- Lu6PtGe2Si7 in Pm: r2SCAN volume per atom 19.2 Å³/atom
- Ge31TcTe8Se24 in R3m: r²SCAN+rVV10 G 24 GPa, Young's modulus E 59 GPa
- Na2GeSe3 in P21/c: r²SCAN+rVV10, without spin-orbit coupling, averaged at 300 K, over all directions avg. m_h* 0.80 m₀
- hafnium cadmium thallium nitride Hf6Cd4Tl2N3 in P-3m1: r2SCAN volume per atom 18.3 Å³/atom
- titanium ruthenium tin germanide Ti2Ru4SnGe in I41/amd, (110) face: r²SCAN+rVV10 work function Φ 4.46 eV
- aluminum technetium nitride AlTcN2 in C2: r2SCAN heat of formation -0.51 eV per atom
- cassiterite (stannic oxide): HSE06 theoretical minimum direct band gap 2.93 eV, bandgap calculated with spin–orbit coupling (SOC) 2.93 eV, mass per unit volume 6.94 g/cm3, formation energy with respect to competing phases -458 meV atom⁻¹; vs experiment: band gap 3.59 eV (rutile), band gap 3.6 eV (bulk), density 7 g/cm³ (288 to 298 K)
- calcium magnesium fluoride Ca3Mg5F16 in P2/c: r²SCAN+rVV10 G 44 GPa, Young's modulus E 113 GPa
- potassium tantalum niobium oxide K2TaNbO6 in P4mm: HSE06 theoretical bandgap 2.96 eV; vs experiment: KTa0.5Nb0.5O3 (alloy): band gap 3.6 eV
- Li3SiS in R-3m, (0001) surface: r2SCAN ionization potential 2.51 eV
- ZnHf(BO3)2 in R-3: r²SCANh volume per atom 9.8 Å³/atom
- PbLu15W7ReO48 in P1: r²SCANh theoretical bandgap 1.87 eV
- strontium tantalum oxide Sr5Ta6O20 in P-1: r²SCAN+rVV10 bulk modulus B_0 118 GPa
- cesium calcium mercury fluoride Cs2CaHgF6 in R3: HSE06 theoretical bandgap 5.27 eV
- lanthanum copper oxide La10Cu7O22 in Cmmm, (010) face: r²SCAN+U+rVV10 γ_surf 0.55 J/m2
- vanadium mercury boride V9Hg2B16 in Immm: r2SCAN net spin moment 0.00 Bohr magnetons per atom
- YThCo10 in P6/mmm: r2SCAN net spin moment 1.25 Bohr magnetons per atom
- RhSbP in P21/c: r²SCAN+rVV10 mass per unit volume 7.71 g/cm3, formation energy with respect to competing phases -4 meV atom⁻¹, atomisation energy per atom 4.67 eV per atom
- neodymium thorium ruthenium oxide Nd7ThRu8O24 in Pmm2: r2SCAN G 86 GPa, Young's modulus E 228 GPa
- magnesium titanium oxide Mg22Ti6O27 in P2/m: DD-RSH-CAM theoretical difference between the lowest direct and fundamental band gaps (E_dir − E_g) in DD-RSH-CAM 0.05 eV
- iron nickel boride Fe7Ni16B6 in F-43m: r2SCAN G 84 GPa, Young's modulus E 223 GPa
- InAsO4 in P21/c: r²SCAN+rVV10, averaged at 300 K avg. m_h* 4.46 m₀
- Ga23SbB8N32 in P1: HSE06 volume per atom 10.6 Å³/atom
- Rb2MgSiTe2Se2 in Fmm2: r²SCAN+rVV10 net spin moment 0.00 Bohr magnetons per atom